Calculated properties

We ran r2SCAN+SOC on K3AgBr3I (space group Cm) and found that its volume is 36 Å³/atom.

We ran r²SCAN on SnB<sub>2</sub>ZrS<sub>3</sub>O<sub>3</sub> (space group P1, no. 1) and found that its volume is 18 Å³/atom.